Computed values

Crystal	Space group	Functional	Result
Zn4Au2Y	Cmmm	DFT (r2SCAN)	closest Au–Zn contact distance 2.64 Å; closest Y–Au contact distance 3.07 Å
VFeSe3	P1	r2SCAN+rVV10	closest Fe–Se contact distance 2.34 Å; closest V–Se contact distance 2.47 Å
RuNaCsF6	P312	DFT (r2SCAN)	closest Ru–F contact distance 1.93 Å; closest Na–F contact distance 2.30 Å; closest Cs–F contact distance 2.99 Å
PuBa3O6	P21/c	DFT (r2SCAN)	closest Pu–O contact distance 2.04 Å; closest Ba–O contact distance 2.61 Å
nickel titanium	Pnma	DFT (r2SCAN)	closest Ti–Ni contact distance 2.48 Å
Ca3GeS4	Pmm2	DFT (r2SCAN)	closest Ge–S contact distance 2.52 Å; closest Ca–S contact distance 2.82 Å
LuCoGe2	Cmcm	DFT (r2SCAN)	closest Co–Ge contact distance 2.22 Å; closest Lu–Ge contact distance 3.04 Å
Rh3CuAl2	P4/mmm	DFT (r2SCAN)	closest Rh–Al contact distance 2.52 Å; closest Rh–Cu contact distance 2.59 Å
BaAs2Te2Se6	P-1	r2SCAN+rVV10	closest As–Se contact distance 2.37 Å; closest Te–Se contact distance 2.54 Å; closest Ba–Se contact distance 3.34 Å
PbPtO4	C2/m	r2SCAN+rVV10	closest Pt–O contact distance 1.99 Å; closest Pb–O contact distance 2.22 Å
Pd5Rh4V4	I4/m	DFT (r2SCAN)	closest V–Rh contact distance 2.53 Å; closest V–Pd contact distance 2.59 Å; shortest Pd–Pd distance 2.72 Å
Y2InGe	P21/m	DFT (r2SCAN)	closest In–Ge contact distance 2.80 Å; closest Y–Ge contact distance 3.01 Å